DFT results

| formula | system | functional | remark | piezoelectric constant d33 [pm/V] | piezoelectric constant d31 [pm/V] | piezoelectric constant d32 [pm/V] | piezoelectric constant d15 [pm/V] | piezoelectric constant d24 [pm/V] | piezoelectric constant d33,f of a clamped film (along c) [pm/V] |
|---|---|---|---|---|---|---|---|---|---|
| polar Pca2₁ HfO₂ with cation-site fractions of 12.5% Lu and 12.5% Nb | unstressed, one Hf₂₄Lu₄Nb₄O₆₄ special quasi-random structure, single-domain, long axis labelled 1, positive 3 along the polarization relative to the fluorite parent phase | r²SCAN+rVV10 | not checked against measurements | -2.1 | -3.8 | -2.0 | -3.2 | 8.0 | -3.86 |